Simulation summary

Crystal & Symmetry & Functional & Remark & Electron effective mass [electron masses] \\
\hline
SeTe$_{5}$Zn$_{6}$ & P3m1, No. 156 & LDA & - & 0.11 \\
CdMgS$_{3}$Zn & Imm2, No. 44 & PBEsol & - & 0.18 \\
Ca2C3 & C2/m & r²SCAN & doubtful & 0.55 \\
BeCdSe$_{2}$ & I-42d, No. 122 & LDA & - & 0.16 \\
Cs2SnCl4IBr & I4mm & LDA & - & 0.29 \\
NaPZn & P-6m2, No. 187 & AM05 & - & 0.40 \\
Mg4Sn3GeSb8 & P1 & SOGGA & - & 0.06 \\
Bi$_{2}$FO$_{4}$Tl & C2/m, No. 12 & r²SCAN & - & 0.59 \\
Ga$_{2}$Li$_{2}$SeTe$_{3}$ & C2, No. 5 & r²SCAN & doubtful & 0.50 \\
CsAu2Cl2I & P21/m & AM05 & - & 0.51 \\
B$_{3}$N$_{2}$P & C222, No. 21 & r²SCAN & - & 0.36 \\
Al$_{2}$AsInP$_{2}$ & P3m1, No. 156 & r²SCAN & - & 0.34 \\
Cd$_{2}$Mg$_{3}$S$_{2}$Se$_{4}$Zn & P1, No. 1 & r²SCAN & - & 0.19 \\
S$_{3}$SeTeZn$_{5}$ & P1, No. 1 & SOGGA11 & - & 0.14 \\
AgCdCuSe$_{4}$Si & I-4, No. 82 & PBEsol & doubtful: the gap is so narrow that the bands may be inverted & 0.05 \\
CdKRbTe$_{2}$ & I-4m2, No. 119 & WC & - & 0.11 \\